Calculated properties

According to r2SCAN, Bi at the Σ5 (310)[001] symmetric tilt grain boundary in fcc Cu (one solute atom per 0.81 nm²) (remark: this method missed its lab check) has a segregation energy at the most stable site, relative to a substitutional site in bulk Cu (negative = favorable segregation) of -1.56 eV.